r2SCAN meta-GGA predicts that ZrV15P64 [C2, #5] has a site magnetic moment (max.) of 1.67 μB and a magnetic polarization J of 0.01 T. r2SCAN meta-GGA gives MgPuO4 [Cmmm, #65] a site magnetic moment (max.) of 1.95 μB, a magnetic polarization J of 0.00 T and an energy gain of the FM state over the most stable alternative spin configuration of -3 meV per magnetic atom.